Calculated properties

We ran HSE06 hybrid DFT on interstitial H near the interface of amorphous Al2O3 on bixbyite In2O3(001) (7.3 Å into the bixbyite In2O3 from interface 1, bonded to 1 O at charge +1, bonded to 2 In at charge -1) (remark: one site in one model; a metastable level; this method missed its lab check) and found that its 0/-1 transition level above the VBM of bixbyite In₂O₃ is 2.26 eV, its transition level below conduction band of bixbyite In2O3 (0/-1) is 0.34 eV, its (0/-1) charge transition level above the VBM of amorphous Al₂O₃ is 2.36 eV and its thermodynamic transition level (0/-1), energy below the conduction band minimum of amorphous Al₂O₃ is 3.08 eV.